DFT results

[r2SCAN+rVV10] InF3(01-12), ligand transfer F* + B(CH3)3 → CH3* + BF(CH3)2, which hands CH3 to a top In atom (originally bonded to 6 F), 1.17 nm² cell: r(C-In) at the TS, bond formed = 2.24 Å, r(B-F) at the TS, bond formed = 1.50 Å, boron-carbon distance in the transition-state geometry, for the bond that breaks = 1.97 Å, F-In distance at the transition state, a bond that the reaction breaks, shorter of two = 2.15 Å, F-In distance at the transition state, a bond that the reaction breaks, longer of two = 4.02 Å, lower bound on ν‡, the imaginary frequency at the saddle point = 304 cm⁻¹